[r²SCAN+rVV10] Cd2HgMgSe4 (101) (I-42m): surface formation energy = 0.60 J/m2
[r²SCAN] cubic Laves phase Ir2Tm (311): surface formation energy = 2.18 J/m2
[r²SCAN+D4] HfSe3 (P21/m), (001) surface: surface formation energy = 0.13 J/m2
[r²SCAN] CrHfSi (101) (Pnma): surface formation energy = 2.29 J/m2
[r²SCAN+rVV10] Ca2PdZn2 (011) (Immm): surface formation energy = 0.93 J/m2
[r²SCAN] La3Si (Pnma), (101) surface: surface formation energy = 0.84 J/m2
[GGA-PBEsol] BaMg4Si3 (113) (P4/mmm): surface formation energy = 0.89 J/m2
[r²SCAN] Ni5GeSi (P4/mmm), (112) surface, no spin: surface formation energy = 1.94 J/m2